Relaxed structures from a DFT study of AlCl adsorbed on Al-terminated NiAl(100)

They can include metastable forms and reference structures, such as a clean host or a free molecule. Learned potentials proposed many of the starting structures, and made any amorphous part.

A slab (Al49ClNi36), relaxed in rev-vdW-DF2 with the first 48 atoms held:
86
Lattice="10.3862 0 0 -3.9947 9.5872 0 0 0 25" pbc="T T F"
Al 1.997 0.4 6
Al 5.992 1.198 6
Al -0.399 1.997 6
Al 3.595 2.796 6
Al 7.59 3.595 6
Al 1.198 4.394 6
Al 5.193 5.193 6
Al -1.198 5.992 6
Al 2.796 6.791 6
Al 6.791 7.59 6
Al 0.399 8.389 6
Al 4.394 9.188 6
Ni 0 0 7.44
Ni 3.995 0.799 7.44
Ni 7.989 1.598 7.44
Ni 1.598 2.397 7.44
Ni 5.593 3.196 7.44
Ni -0.799 3.995 7.44
Ni 3.196 4.794 7.44
Ni 7.19 5.593 7.44
Ni 0.799 6.392 7.44
Ni 4.794 7.19 7.44
Ni -1.598 7.989 7.44
Ni 2.397 8.788 7.44
Al 1.997 0.4 8.881
Al 5.992 1.198 8.881
Al -0.399 1.997 8.881
Al 3.595 2.796 8.881
Al 7.59 3.595 8.881
Al 1.198 4.394 8.881
Al 5.193 5.193 8.881
Al -1.198 5.992 8.881
Al 2.796 6.791 8.881
Al 6.791 7.59 8.881
Al 0.399 8.389 8.881
Al 4.394 9.188 8.881
Ni 0 0 10.321
Ni 3.995 0.799 10.321
Ni 7.989 1.598 10.321
Ni 1.598 2.397 10.321
Ni 5.593 3.196 10.321
Ni -0.799 3.995 10.321
Ni 3.196 4.794 10.321
Ni 7.19 5.593 10.321
Ni 0.799 6.392 10.321
Ni 4.794 7.19 10.321
Ni -1.598 7.989 10.321
Ni 2.397 8.788 10.321
Al 2.012 0.408 11.767
Al 6 1.175 11.794
Al -0.397 2.014 11.767
Al 3.612 2.769 11.765
Al 7.614 3.597 11.794
Al 1.167 4.399 11.765
Al 5.225 5.188 11.765
Al -1.223 5.99 11.794
Al 2.779 6.818 11.765
Al 6.789 7.573 11.767
Al 0.391 8.412 11.795
Al 4.38 9.179 11.767
Ni 3.196 4.794 13.023
Ni 0 0 13.189
Ni 8.049 1.558 13.234
Ni 1.618 2.426 13.19
Ni 5.593 3.195 13.212
Ni 0.798 6.392 13.213
Ni 4.774 7.161 13.19
Ni -1.658 8.029 13.234
Ni 4 0.852 13.348
Ni -0.752 4.021 13.348
Ni 7.143 5.566 13.349
Ni 2.391 8.735 13.349
Al 1.966 0.439 14.61
Al 6.037 1.216 14.619
Al -0.351 1.984 14.61
Al 7.592 3.546 14.62
Al -1.2 6.041 14.62
Al 6.742 7.603 14.61
Al 0.353 8.371 14.62
Al 4.425 9.148 14.61
Al 3.583 2.875 14.703
Al 1.276 4.413 14.703
Al 5.115 5.174 14.703
Al 2.808 6.712 14.703
Al 3.195 4.793 16.519
Cl 3.193 4.794 18.651

A slab (Al49ClNi36), relaxed in rev-vdW-DF2 with the first 48 atoms held:
86
Lattice="10.3862 0 0 -3.9947 9.5872 0 0 0 25" pbc="T T F"
Al 1.997 0.4 6
Al 5.992 1.198 6
Al -0.399 1.997 6
Al 3.595 2.796 6
Al 7.59 3.595 6
Al 1.198 4.394 6
Al 5.193 5.193 6
Al -1.198 5.992 6
Al 2.796 6.791 6
Al 6.791 7.59 6
Al 0.399 8.389 6
Al 4.394 9.188 6
Ni 0 0 7.44
Ni 3.995 0.799 7.44
Ni 7.989 1.598 7.44
Ni 1.598 2.397 7.44
Ni 5.593 3.196 7.44
Ni -0.799 3.995 7.44
Ni 3.196 4.794 7.44
Ni 7.19 5.593 7.44
Ni 0.799 6.392 7.44
Ni 4.794 7.19 7.44
Ni -1.598 7.989 7.44
Ni 2.397 8.788 7.44
Al 1.997 0.4 8.881
Al 5.992 1.198 8.881
Al -0.399 1.997 8.881
Al 3.595 2.796 8.881
Al 7.59 3.595 8.881
Al 1.198 4.394 8.881
Al 5.193 5.193 8.881
Al -1.198 5.992 8.881
Al 2.796 6.791 8.881
Al 6.791 7.59 8.881
Al 0.399 8.389 8.881
Al 4.394 9.188 8.881
Ni 0 0 10.321
Ni 3.995 0.799 10.321
Ni 7.989 1.598 10.321
Ni 1.598 2.397 10.321
Ni 5.593 3.196 10.321
Ni -0.799 3.995 10.321
Ni 3.196 4.794 10.321
Ni 7.19 5.593 10.321
Ni 0.799 6.392 10.321
Ni 4.794 7.19 10.321
Ni -1.598 7.989 10.321
Ni 2.397 8.788 10.321
Al 2.009 0.417 11.763
Al 5.99 1.185 11.775
Al -0.395 2.005 11.753
Al 3.598 2.788 11.79
Al 7.596 3.587 11.772
Al 1.195 4.397 11.76
Al 5.194 5.187 11.761
Al -1.192 6.001 11.762
Al 2.786 6.797 11.784
Al 6.785 7.583 11.752
Al 0.4 8.4 11.782
Al 4.383 9.176 11.754
Ni 8.015 1.561 13.195
Ni 1.588 2.421 13.247
Ni 5.587 3.201 13.233
Ni 3.198 4.793 13.222
Ni 7.215 5.591 13.208
Ni 4.778 7.169 13.212
Ni -1.641 8.034 13.214
Ni 6.392 9.577 13.175
Ni 4.009 0.81 13.315
Ni -0.79 4.009 13.279
Ni 0.795 6.386 13.253
Ni 2.395 8.772 13.304
Al 1.965 0.425 14.605
Al 6.039 1.217 14.617
Al -0.406 1.961 14.582
Al 7.605 3.567 14.613
Al 1.166 4.394 14.631
Al 5.287 5.209 14.627
Al -1.228 6.038 14.595
Al 6.768 7.602 14.597
Al 0.365 8.368 14.615
Al 4.426 9.174 14.606
Al 3.617 2.79 14.711
Al 2.816 6.806 14.71
Al 3.335 4.823 16.376
Cl 1.055 4.372 16.99

A slab (Al49ClNi36), relaxed in rev-vdW-DF2 with the first 48 atoms held:
86
Lattice="10.3862 0 0 -3.9947 9.5872 0 0 0 25" pbc="T T F"
Al 1.997 0.4 6
Al 5.992 1.198 6
Al -0.399 1.997 6
Al 3.595 2.796 6
Al 7.59 3.595 6
Al 1.198 4.394 6
Al 5.193 5.193 6
Al -1.198 5.992 6
Al 2.796 6.791 6
Al 6.791 7.59 6
Al 0.399 8.389 6
Al 4.394 9.188 6
Ni 0 0 7.44
Ni 3.995 0.799 7.44
Ni 7.989 1.598 7.44
Ni 1.598 2.397 7.44
Ni 5.593 3.196 7.44
Ni -0.799 3.995 7.44
Ni 3.196 4.794 7.44
Ni 7.19 5.593 7.44
Ni 0.799 6.392 7.44
Ni 4.794 7.19 7.44
Ni -1.598 7.989 7.44
Ni 2.397 8.788 7.44
Al 1.997 0.4 8.881
Al 5.992 1.198 8.881
Al -0.399 1.997 8.881
Al 3.595 2.796 8.881
Al 7.59 3.595 8.881
Al 1.198 4.394 8.881
Al 5.193 5.193 8.881
Al -1.198 5.992 8.881
Al 2.796 6.791 8.881
Al 6.791 7.59 8.881
Al 0.399 8.389 8.881
Al 4.394 9.188 8.881
Ni 0 0 10.321
Ni 3.995 0.799 10.321
Ni 7.989 1.598 10.321
Ni 1.598 2.397 10.321
Ni 5.593 3.196 10.321
Ni -0.799 3.995 10.321
Ni 3.196 4.794 10.321
Ni 7.19 5.593 10.321
Ni 0.799 6.392 10.321
Ni 4.794 7.19 10.321
Ni -1.598 7.989 10.321
Ni 2.397 8.788 10.321
Al 1.98 0.427 11.766
Al 5.989 1.18 11.766
Al -0.407 2.022 11.796
Al 3.58 2.786 11.766
Al 7.606 3.605 11.766
Al 1.206 4.371 11.796
Al 5.197 5.211 11.766
Al -1.181 5.964 11.765
Al 2.821 6.793 11.796
Al 6.759 7.595 11.766
Al 0.432 8.384 11.765
Al 4.369 9.185 11.796
Ni -1.596 7.988 13.021
Ni 10.383 0.002 13.213
Ni 3.974 0.767 13.194
Ni 7.929 1.638 13.234
Ni 5.593 3.195 13.184
Ni 3.258 4.752 13.233
Ni 7.211 5.624 13.194
Ni 0.798 6.392 13.213
Ni 1.591 2.342 13.357
Ni -0.792 4.049 13.357
Ni 4.841 7.218 13.357
Ni 2.349 8.761 13.357
Al 5.943 1.215 14.611
Al -0.448 1.98 14.624
Al 3.629 2.757 14.61
Al 7.556 3.634 14.611
Al 1.248 4.414 14.624
Al 5.242 5.176 14.61
Al 2.797 6.738 14.624
Al 4.392 9.24 14.624
Al 2.008 0.32 14.706
Al -1.21 6.071 14.707
Al 6.869 7.611 14.706
Al 0.322 8.37 14.707
Al -1.596 7.988 16.521
Cl -1.591 7.985 18.654
